Calculated properties

[r2SCAN] heavily tantalum-doped ZnO (P63mc, 2.78% of the zinc replaced, 1.2×10²¹ dopant atoms/cm³), r2SCAN cell size and shape kept as before doping, periodically spaced neutral dopants, local point group 3m (remark: not checked against measurements): average bond length around Ta = 1.926 Å, minimum nearest-neighbor bond length d_min of Ta = 1.886 Å, maximum nearest-neighbor (NN) distance d_max of Ta = 2.014 Å, Ta displacement from the substitutional site = 0.08 Å, average distance from the original host atom to its nearest neighbors before substitution = 1.973 Å, average linear lattice expansion if the cell were free to relax = 0.629 %